Calculated properties

[r2SCAN+U] Sr₆Co₅O₁₅ (space group No. 5), temperature: 600 K: median mean free path of heat carriers = 2.6 nm, median group velocity vg of the heat carriers = 3.0 km/s, median phonon lifetime (heat-carrying modes) = 1.4 ps
[r2SCAN meta-GGA] Ba₂Mg₂As₂O (space group No. 12), temperature: 300 K: median mean free path of heat carriers = 28 nm, median group velocity vg of the heat carriers = 2.4 km/s, median phonon lifetime (heat-carrying modes) = 10 ps
[r2SCAN meta-GGA] NdZnPO (space group No. 166), temperature: 600 K: median mean free path of heat carriers = 39 nm, median group velocity vg of the heat carriers = 2.7 km/s, median phonon lifetime (heat-carrying modes) = 13 ps
[r2SCAN meta-GGA] ZrIrBi (space group F-43m), at 600 K: median mean free path of heat carriers = 34 nm, median group velocity vg of the heat carriers = 2.2 km/s, median phonon lifetime (heat-carrying modes) = 13 ps
[r2SCAN+rVV10] AgCuSb₂Se₄ (space group No. 5), temperature: 300 K: median mean free path of heat carriers = 11 nm, median group velocity vg of the heat carriers = 1.4 km/s, median phonon lifetime (heat-carrying modes) = 6.5 ps
[r2SCAN meta-GGA] La₂Fe₂O₃S₂ (space group No. 139), temperature: 300 K: median mean free path of heat carriers = 7.0 nm, median group velocity vg of the heat carriers = 2.7 km/s, median phonon lifetime (heat-carrying modes) = 3.1 ps
[r2SCAN+rVV10] Cs3Na2SnP3 (space group Cmce), at 300 K: median mean free path of heat carriers = 27 nm, median group velocity vg of the heat carriers = 1.7 km/s, median phonon lifetime (heat-carrying modes) = 13 ps
[r2SCAN meta-GGA] hcp Ti, temperature: 600 K: median mean free path of heat carriers = 5.6 nm, median group velocity vg of the heat carriers = 3.2 km/s, median phonon lifetime (heat-carrying modes) = 1.6 ps